Computed values

NiAl in Pm-3m, Nb migration by the vacancy mechanism, on Al's site, paired with a vacancy of Al | DFT-r2SCAN (remark: not checked against measurements; in the lowest pair an atom of Ni has filled the Al vacancy and left its own site empty) | E$_{b}$(solute–vacancy), with E$_{b}$ > 0 for attraction 0.35 eV
trinickel silicide in Pm$\bar{3}$m, Ir diffusing by the vacancy mechanism, replacing nickel, with a nickel-site vacancy as its partner | RPBE on r2SCAN geometries (remark: not checked against measurements) | E$_{b}$(solute–vacancy), with E$_{b}$ > 0 for attraction 0.17 eV
NbN in P-6m2, Re migration by the vacancy mechanism, on Nb's site, paired with a vacancy of Nb | optB86b-vdW on r2SCAN geometries (remark: not checked against measurements) | E$_{b}$(solute–vacancy), with E$_{b}$ > 0 for attraction 0.15 eV
ZrC in Fm-3m, Mn migration by the vacancy mechanism, on Zr's site, paired with a vacancy of Zr | RPBE on r2SCAN geometries (remark: not checked against measurements) | E$_{b}$(solute–vacancy), with E$_{b}$ > 0 for attraction 1.25 eV
niobium carbide in Fm$\bar{3}$m, Bi diffusing by the vacancy mechanism, replacing carbon, with a carbon-site vacancy as its partner | optB86b-vdW on r2SCAN geometries (remark: not checked against measurements) | E$_{b}$(solute–vacancy), with E$_{b}$ > 0 for attraction 0.11 eV
Ta$_{2}$AlC in P6$_{3}$/mmc, Ag diffusing by the vacancy mechanism, replacing aluminum, with an aluminum-site vacancy as its partner | optB86b-vdW on r2SCAN geometries (remark: not checked against measurements) | E$_{b}$(solute–vacancy), with E$_{b}$ > 0 for attraction -0.11 eV
Ni$_{2}$Al$_{3}$ in P$\bar{3}$m1, Mo diffusing by the vacancy mechanism, replacing aluminum, with an aluminum-site vacancy as its partner | optB86b-vdW on r2SCAN geometries (remark: not checked against measurements; a lower resting form in this method isn't counted) | E$_{b}$(solute–vacancy), with E$_{b}$ > 0 for attraction 0.13 eV
IrAl in Pm$\bar{3}$m, Sc diffusing by the vacancy mechanism, replacing iridium, with an iridium-site vacancy as its partner | PBEsol on r2SCAN geometries (remark: not checked against measurements; may not be converged with the cell's size) | E$_{b}$(solute–vacancy), with E$_{b}$ > 0 for attraction 0.30 eV
titanium carbide in Fm$\bar{3}$m, Y diffusing by the vacancy mechanism, replacing titanium, with a titanium-site vacancy as its partner | RPBE on r2SCAN geometries (remark: not checked against measurements) | E$_{b}$(solute–vacancy), with E$_{b}$ > 0 for attraction 0.95 eV
vanadium nitride in P$\bar{6}$m2, Ti diffusing by the vacancy mechanism, replacing vanadium, with a vanadium-site vacancy as its partner | DFT-r2SCAN (remark: not checked against measurements) | E$_{b}$(solute–vacancy), with E$_{b}$ > 0 for attraction 0.38 eV
ruthenium aluminide in Pm$\bar{3}$m, Mo diffusing by the vacancy mechanism, from substitutional Mo on the Ru sublattice plus an Ru vacancy, the most stable pair having Mo on an Al site | DFT-r2SCAN (remark: not checked against measurements; the host rearranges differently round the pair and the lone vacancy) | E$_{b}$(solute–vacancy), with E$_{b}$ > 0 for attraction 0.57 eV
RhSi in Pnma, Zn migration by the vacancy mechanism, on Si's site, paired with a vacancy of Si, axes b < a < c | DFT-r2SCAN (remark: not checked against measurements) | E$_{b}$(solute–vacancy), with E$_{b}$ > 0 for attraction 0.17 eV
CoSi2 in Fm-3m, Zn migration by the vacancy mechanism, on Si's site, paired with a vacancy of Si | PBEsol on r2SCAN geometries (remark: not checked against measurements; a structure wasn't relaxed in its final electronic state) | E$_{b}$(solute–vacancy), with E$_{b}$ > 0 for attraction 0.13 eV
OsAl in Pm$\bar{3}$m, Ag diffusing by the vacancy mechanism, replacing osmium, with an osmium-site vacancy as its partner | optB86b-vdW on r2SCAN geometries (remark: not checked against measurements) | E$_{b}$(solute–vacancy), with E$_{b}$ > 0 for attraction 0.25 eV
Ti$_{2}$CN in I4$_{1}$/amd, Nb diffusing by the vacancy mechanism, ordered-alloy cell, substitutional defect at Ti as a complex with a Ti monovacancy | PBEsol on r2SCAN geometries (remark: not checked against measurements) | E$_{b}$(solute–vacancy), with E$_{b}$ > 0 for attraction 0.22 eV
molybdenum monocarbide in P$\bar{6}$m2, In diffusing by the vacancy mechanism, replacing carbon, with a carbon-site vacancy as its partner | optB86b-vdW on r2SCAN geometries (remark: not checked against measurements) | E$_{b}$(solute–vacancy), with E$_{b}$ > 0 for attraction 0.47 eV
IrO2 in P42/mnm, Bi migration by the vacancy mechanism, on Ir's site, paired with a vacancy of Ir | RPBE on r2SCAN geometries (remark: not checked against measurements) | E$_{b}$(solute–vacancy), with E$_{b}$ > 0 for attraction 0.41 eV
titanium diboride in P6/mmm, Au diffusing by the vacancy mechanism, replacing titanium, with a titanium-site vacancy as its partner | RPBE on r2SCAN geometries (remark: not checked against measurements; may not be converged with the cell's size) | E$_{b}$(solute–vacancy), with E$_{b}$ > 0 for attraction 0.49 eV
niobium disilicide in P6$_{2}$22, Ni diffusing by the vacancy mechanism, replacing niobium, with a niobium-site vacancy as its partner | optB86b-vdW on r2SCAN geometries (remark: not checked against measurements) | E$_{b}$(solute–vacancy), with E$_{b}$ > 0 for attraction 0.16 eV
RuSi in Pm-3m, Ag migration by the vacancy mechanism, on Si's site, paired with a vacancy of Si | RPBE on r2SCAN geometries (remark: not checked against measurements; may not be converged with the cell's size) | E$_{b}$(solute–vacancy), with E$_{b}$ > 0 for attraction -0.19 eV
ScAl in Pm$\bar{3}$m, Pd diffusing by the vacancy mechanism, replacing aluminum, with an aluminum-site vacancy as its partner | DFT-r2SCAN (remark: not checked against measurements) | E$_{b}$(solute–vacancy), with E$_{b}$ > 0 for attraction 0.23 eV
trimolybdenum silicide in Pm$\bar{3}$n, Os diffusing by the vacancy mechanism, replacing molybdenum, with a molybdenum-site vacancy as its partner | PBEsol on r2SCAN geometries (remark: not checked against measurements) | E$_{b}$(solute–vacancy), with E$_{b}$ > 0 for attraction 0.47 eV
platinum dialuminide in Fm$\bar{3}$m, Pd diffusing by the vacancy mechanism, replacing aluminum, with an aluminum-site vacancy as its partner | optB86b-vdW on r2SCAN geometries (remark: not checked against measurements) | E$_{b}$(solute–vacancy), with E$_{b}$ > 0 for attraction 0.50 eV
titanium disilicide in Cmcm, Ni diffusing by the vacancy mechanism, Si-site substitution plus Si vacancy, a < c < b cell convention | optB86b-vdW on r2SCAN geometries (remark: not checked against measurements) | E$_{b}$(solute–vacancy), with E$_{b}$ > 0 for attraction -0.21 eV
hafnium carbide in Fm$\bar{3}$m, Ag diffusing by the vacancy mechanism, replacing carbon, with a carbon-site vacancy as its partner | RPBE on r2SCAN geometries (remark: not checked against measurements) | E$_{b}$(solute–vacancy), with E$_{b}$ > 0 for attraction 0.16 eV
vanadium aluminum carbide in P6$_{3}$/mmc, Be diffusing by the vacancy mechanism, replacing aluminum, with an aluminum-site vacancy as its partner | optB86b-vdW on r2SCAN geometries (remark: not checked against measurements) | E$_{b}$(solute–vacancy), with E$_{b}$ > 0 for attraction -0.07 eV
molybdenum mononitride in Pnma, Cr diffusing by the vacancy mechanism, on the Mo site, paired with a V_Mo, axes b < c < a | PBEsol on r2SCAN geometries (remark: not checked against measurements; the perfect host can distort, which makes this less sure) | E$_{b}$(solute–vacancy), with E$_{b}$ > 0 for attraction -0.05 eV
niobium trialuminide in I4/mmm, Cu diffusing by the vacancy mechanism, replacing aluminum, with an aluminum-site vacancy as its partner | DFT-r2SCAN (remark: not checked against measurements) | E$_{b}$(solute–vacancy), with E$_{b}$ > 0 for attraction -0.16 eV
RuTi in Pm$\bar{3}$m, Hf diffusing by the vacancy mechanism, from substitutional Hf on the Ru sublattice plus an Ru vacancy, the most stable pair having Hf on an Ti site | DFT-r2SCAN (remark: not checked against measurements; a structure wasn't relaxed in its final electronic state; may not be converged with the cell's size; the host rearranges differently round the pair and the lone vacancy) | E$_{b}$(solute–vacancy), with E$_{b}$ > 0 for attraction 1.08 eV
ditungsten carbide in P$\bar{3}$1m, Y diffusing by the vacancy mechanism, replacing tungsten, with a tungsten-site vacancy as its partner | optB86b-vdW on r2SCAN geometries (remark: not checked against measurements) | E$_{b}$(solute–vacancy), with E$_{b}$ > 0 for attraction 0.38 eV
Mo$_{3}$Al in Pm$\bar{3}$n, Mn diffusing by the vacancy mechanism, replacing molybdenum, with a molybdenum-site vacancy as its partner | DFT-r2SCAN (remark: not checked against measurements) | E$_{b}$(solute–vacancy), with E$_{b}$ > 0 for attraction 0.39 eV
purple plague in Fm$\bar{3}$m, Be diffusing by the vacancy mechanism, replacing aluminum, with an aluminum-site vacancy as its partner | DFT-r2SCAN (remark: not checked against measurements) | E$_{b}$(solute–vacancy), with E$_{b}$ > 0 for attraction 0.04 eV